DFT results

1. Mo2RuIr5Al4 in I4/mmm, -1.6% uniaxial strain along [100]: DFT-LDA DOS within ~0.4 eV of E$_F$ 0.332 states/eV per atom
2. Cu1 Ni2 Si1 in I4/mcm, fixed PtNi$_2$Si cell: SCAN DOS within ~0.4 eV of E$_F$ 0.547 states/eV per atom